DFT results

PBEsol on HSE06 geometries predicts that a complex of a N vacancy defect and Al-site Hf in wurtzite aluminum nitride (spin-1/2 center with charge +1, near-Cs symmetry) has a total aluminum spin population of 0.40 electrons, a total hafnium spin population of 0.33 electrons and a total nitrogen spin population of 0.27 electrons.
PBEsol on HSE06 geometries gives a complex of Al-site Si and Al-site C in α-aluminum oxide (space group R-3c) (defect charge +1, electron spin 1/2, point symmetry ~C3) a total aluminum spin population of 0.06 electrons, a total carbon spin population of 0.63 electrons, a total oxygen spin population of 0.31 electrons and a total silicon spin population of 0.00 electrons.